First-principles data

At the r2SCAN+rVV10 level, the band of the bend of OH bonded to Ga and In (the higher in wavenumber of 2 such; one mode per cell) at the reacting site before the step O-H* + O-SiH2(NHtBu)* → (O)2SiH2* + tBuNH2 (earlier: SiH2(NHtBu)2 binds at O-H and loses NHtBu as tBuNH2) on amorphous InGaZnO4 with a surface OH density of 6.9 nm⁻² (A_cell = 1.2 nm²) (remark: not checked against measurements; one small patch, and a learned potential made the glass) shows an out-of-plane IR intensity per cell of 4.8 km/mol.
At the rev-vdW-DF2 level, the band of the N-H stretch of hydrogen-bonded NH bonded to two Si (one mode per cell) at the reacting site after the step O-H* + HfCl4 → O-HfCl3* + HCl on β-Si3N4(0001) with OH and NH coverages of 6.0 and 6.0 nm⁻² (A_cell = 1.5 nm²) (remark: not checked against measurements; the product may have lower forms) shows an out-of-plane IR intensity per cell of 27 km/mol.
At the PBEsol level, the band of the rock of CH3 bonded to In (the 2nd highest in wavenumber of 3 such; one mode per cell) at the reacting site after the step InMe3 → InMe2* + Me* on bare rhodium (111) substrate (A_cell = 1.0 nm²) (remark: not checked against measurements; the product may have lower forms) shows an out-of-plane IR intensity per cell of 0.0 km/mol.
At the rev-vdW-DF2 level, the band of the torsion of OH bonded to Si (mixed with the C-O stretch of O bonded to Al and C; Al-O stretch of O bonded to Al and C; the higher in wavenumber of 2 such; one mode per cell) at the reacting site after the step O-SiMe3* + AlMe2(OiPr) → O-AlMe(OiPr)* + SiMe4 (earlier: SiMe3(NMe2) binds at O-H and loses NMe2 as HNMe2) on OH-terminated α-cristobalite SiO2(101) with 4.9 single Si-OH groups per nm² (A_cell = 1.6 nm²) (remark: not checked against measurements; the product may have lower forms) shows an out-of-plane IR intensity per cell of 80 km/mol.
At the PBEsol level, the band of the symmetric N-C stretch of CH3 bonded to N (mixed with the rock of CH3 bonded to N; the higher in wavenumber of 2 such; 2 modes per cell) at the reacting site after the step HfCp(NMe2)3 → Hf(C5H5)(NMe2)2* + NMe2* on clean silicon (100) surface with p(2×2) dimer buckling (A_cell = 1.2 nm²) (remark: not checked against measurements; the product may have lower forms) shows an out-of-plane IR intensity per cell of 30 km/mol.
At the r2SCAN+rVV10 level, the band of the antisymmetric Ga-C stretch of CH3 bonded to Ga (one mode per cell) at the reacting site after the step GaMe3 → GaMe2* + Me* on bare ruthenium (0001) substrate (A_cell = 1.0 nm²) (remark: not checked against measurements; the product may have lower forms) shows an out-of-plane IR intensity per cell of 0.4 km/mol.
At the PBEsol level, the band of the symmetric N-C stretch of CH3 bonded to N (one mode per cell) at the reacting site after the step SiMe3(NMe2) → SiMe3* + NMe2* on bare InP(110) surface (A_cell = 1.5 nm²) (remark: not checked against measurements; the product may have lower forms; rough, from few k-points) shows an IR intensity per cell summed over both in-plane directions of 110 km/mol.
According to rev-vdW-DF2, the band of the symmetric C-H stretch of CH3 bonded to three Mo (one mode per cell) at the reacting site after the step NMe2* → NMe* + CH3* (earlier: NMe2 is adsorbed alone) on bare Mo(110) (1.1 nm² cell) (remark: not checked against measurements; the product may have lower forms) has an out-of-plane IR intensity per cell of 0.5 km/mol.
At the r2SCAN+rVV10 level, the band of the symmetric N-C stretch of CH3 bonded to N (mixed with the rock of CH3 bonded to N; one mode per cell) at the reacting site after the step SiMe3(NMe2) → SiMe3* + NMe2* on bare aluminum (111) substrate (A_cell = 1.1 nm²) (remark: not checked against measurements; the product may have lower forms) shows an out-of-plane IR intensity per cell of 21 km/mol.
According to rev-vdW-DF2, the band of the Ru-C stretch of CH bonded to two C and Ru (mixed with the skeletal bend at C bonded to three C and Ru; skeletal bend at CH bonded to two C and Ru; 5 modes per cell) at the reacting site after the step Ru(EtCp)2 → C14H17Ru* + H* (Ru(EtCp)2 dissociates at a C-H bond of an ethyl's CH3) on Ir(111) surface with a (2×2) overlayer of O in fcc hollows at 0.25 ML coverage (A_cell = 1.0 nm²) (remark: not checked against measurements; the product may have lower forms) has an out-of-plane IR intensity per cell of 9.4 km/mol.